DFT results

Compound & System & Theory & Remark & Result \\
\hline
free pair of neutral strontium and zirconium atoms & lowest electronic state found, head-on collision, by centre-of-mass energy & scalar-relativistic r2SCAN & not checked against measurements; r2SCAN's free Zr atom has a configuration that isn't the lowest in CCSD(T) & internuclear separation at closest approach for E = 1 eV 2.224 Å; internuclear separation at closest approach for E = 3 eV 2.030 Å; internuclear separation at closest approach for E = 10 eV 1.745 Å; internuclear separation at closest approach for E = 30 eV 1.476 Å; internuclear separation at closest approach for E = 100 eV 1.176 Å \\
free pair of neutral scandium and palladium atoms & lowest electronic state found, head-on collision, by centre-of-mass energy & scalar-relativistic ωB97M-V & not checked against measurements & internuclear separation at closest approach for E = 1 eV 1.734 Å; internuclear separation at closest approach for E = 3 eV 1.640 Å; internuclear separation at closest approach for E = 10 eV 1.472 Å; internuclear separation at closest approach for E = 30 eV 1.273 Å; internuclear separation at closest approach for E = 100 eV 1.025 Å; internuclear separation at closest approach for E = 300 eV 0.806 Å \\